| formula | space group | theory | net spin moment [μ_B/atom] |
|---|---|---|---|
| hexagonal IrMg<sub>2</sub>P | P6<sub>3</sub>/mmc | PBE | 0.00 |
| triclinic V<sub>8</sub>LiO<sub>16</sub> | P1 | r2SCAN+U | 0.36 |
| tetragonal SnTcTi<sub>2</sub> | P4/mmm | r²SCAN | 0.00 |
| trigonal Ta<sub>2</sub>NS<sub>2</sub> | P-3m1 | r2SCAN+rVV10 | 0.00 |
| orthorhombic IrBa<sub>2</sub>Si<sub>5</sub> | Amm2 | PBE | 0.00 |
| monoclinic Fe<sub>4</sub>Ba<sub>4</sub>O<sub>11</sub> | C2/m | r²SCAN | 0.00 |
| orthorhombic ZnCuKTe<sub>2</sub> | Cccm | PBE | 0.00 |
| orthorhombic ThTe | Pnma | PBE | 0.00 |